Computed values

[r²SCAN] K3LiMgNiAs2S2 (space group #17), neutral S vacancy defect (Vac_S): change of the net moment by a vacancy = 0.00 μB
[r²SCAN] NiOsSb4 (space group #14): volume = 21.8 Å³/atom
[r²SCAN] Ca2FeAlO6 (space group #14): shear modulus = 106 GPa, Young's modulus = 269 GPa
[HSE] DyTaO4 (space group #15) (remark: 4f levels left out): calculated least direct gap = 5.91 eV